DFT results

Formula	System	Method	Remark	Result
clean Si(001)-(2×1) surface	band of the P-H stretch of PH2 bonded to Si (2 modes per cell) at the reacting site after the step PH3(g) → PH2* + H* (at the two atoms of one dimer (bare Si and bare C)), computational cell 2.4 nm² in area	GGA-PBEsol	not checked against measurements; the product may have lower forms	integrated IR absorption intensity per cell, polarised along the surface normal 4.7 km/mol
(101) surface of α-cristobalite SiO$_{2}$ with 4.9 Q³ silanols/nm²	band of the Si-O stretch of OH bonded to Si (mixed with the motion of the slab's own bonds; one mode per cell) at the reacting site after the step O-H* + GaMe3 → O-GaMe2* + CH4, computational cell 1.6 nm² in area	GGA-PBEsol	not checked against measurements; the product may have lower forms; rough, from few k-points	infrared band strength per cell, summed over the two in-plane axes 240 km/mol